Calculated properties

## reaction Mo((CH3)3CN)2(N(CH3)2)* → Mo((CH3)3CN)(N(CH3)2)* + (CH3)3CN* on Si-terminated Mo5Si3(110)
rev-vdW-DF2 results
remark: this method puts whole depositions too far uphill; a ligand is bound by another atom than usual
energy of reaction with all species adsorbed separately: -1.60 eV

## cyclo[C(CHCH₂)CH(O)CHCHCH]_ad + O_ad → cyclo[C(CHCH)CH(O)CHCHCH]_ad + OH_ad on the (100) surface of Rh
r2SCAN+rVV10//rev-vdW-DF2 results
remark: not checked against measurements
energy of reaction with all species adsorbed separately: -0.10 eV

## Co(CO)₂(NO)* → Co(CO)₂* + NO* on Co(0001)
rev-vdW-DF2 results
remark: this method puts whole depositions too far uphill; a ligand is bound by another atom than usual
energy of reaction with all species adsorbed separately: -0.17 eV

## conversion of adsorbed CH₃OH to adsorbed CH₂OH plus adsorbed hydrogen on Ru(0001) covered beforehand by 1.3 COD per nm², 1.59 nm² cell, cod: 1,5-cyclooctadiene
RPBE//rev-vdW-DF2 results
remark: not checked against measurements
energy of reaction with all species adsorbed separately: 0.07 eV

## uncovered 4H-SiC(112̄0), etch step SF4(g) → F (on 1 Si) + SF3 (on 1 C) (SF4 breaking its S-F bond), 1.07 nm² surface cell
r2SCAN+rVV10 results
remark: not checked against measurements
reaction energy from the separated reactants to the product: -2.84 eV

## reaction cyclo[CH(SiCl₃)CHCHCHCH]* → cyclo[CH(SiCl₂)CHCHCHCH]* + Cl* on Si-terminated HfSi(210) (axes b < c < a)
r2SCAN+rVV10//rev-vdW-DF2 results
remark: not checked against measurements
energy of reaction with all species adsorbed separately: -1.99 eV

## fluorinated (1̄11)-oriented slab of monoclinic HfO₂ with 18.3 × 10¹⁴ fluorine atoms per cm², ligand transfer F* + CCl4 → Cl* + CFCl3, which hands Cl to a top Hf atom (originally bonded to 5 F and 3 O), 1.31 nm² surface cell
r2SCAN+rVV10 results
remark: not checked against measurements; other bonds change too; the product has a lower form; the starting site has a lower form; the surface is metastable, as it has a lower form
energy change of reaction, separated reactants to products after desorption: 1.03 eV
product desorption energy: 0.61 eV

## (0001) surface of β-Si₃N₄ covered with NH₂ (6.0 nm⁻²) and NH (6.0 nm⁻²), reaction N-H* + N-B(NH2)2* → (N)2B(NH2)* + NH3 (condensation; following N-H* + BCl3 → N-BCl2* + HCl and then N-BCl2* + NH3 → N-BCl(NH2)* + HCl and then N-BCl(NH2)* + NH3 → N-B(NH2)2* + HCl; the grafted B is bonded to one NH of the surface), 1.50 nm² supercell
HSE06-D3(BJ)//r2SCAN+rVV10 results
remark: not checked against measurements
E(separated products) − E(initial state): 1.05 eV
energy of reaction to the adsorbed products, without desorption: 1.14 eV

## N(CH₃)₂ group transfer from adsorbed Al(N(CH₃)₂)Cl₂ to the Al-terminated Ni₂Al₃(101̄1) surface leaving adsorbed AlCl₂
rev-vdW-DF2 results
remark: this method puts whole depositions too far uphill
energy of reaction with all species adsorbed separately: 0.36 eV

## OH-terminated amorphous InGaZnO₄ (6.9 OH nm⁻²), reaction OH* + aniline → NHPh* + H2O (surface group's replacement), 1.16 nm² supercell
rev-vdW-DF2//r2SCAN+rVV10 results
remark: not checked against measurements; one patch of a glass that a learned potential made; other bonds change too
final-state energy with the by-product desorbed, referenced to the isolated reactants: 0.33 eV
desorption energy of the gas-phase product: 0.93 eV

## Si(001)-(2×1):H surface with SB steps of the rebonded type, bare only at the reaction site, reaction Br* + H* → HBr(g) (recombinative desorption) at the two atoms of the upper terrace's last dimer (Si-Br and Ge-H), 4.73 nm² surface cell
rev-vdW-DF2//r2SCAN+rVV10 results
remark: not checked against measurements
net reaction energy to the desorbed, separated products: 2.40 eV

## α-Al₂O₃(0001), hydroxylated, 15.3 bridging OH groups/nm², reaction O-H* + O-Co(C5H5)* → (O)2Co* + CpH (later ligand exchange; following O-H* + CoCp2 → O-Co(C5H5)* + CpH; the grafted Co is bonded to one O and two OH of the surface), 1.37 nm² surface cell
r2SCAN+rVV10 results
remark: not checked against measurements; its electronic state is in doubt; the initial surface has a lower form; the reference surface isn't in its lowest form; the surface rearranged as it relaxed
ΔE_rxn (separated products, best site found): 1.66 eV